Computed values

We ran DFT-PBEsol on SnHfO3 (R3m) (initialized in the R3c phase) and found that its energy difference ΔE with respect to the R3m phase is -0.02 meV atom⁻¹.
We ran MS-PBEl on germanium carbide (P4_2/mnm) and found that its energy difference ΔE with respect to the R3m phase is 97.02 meV atom⁻¹.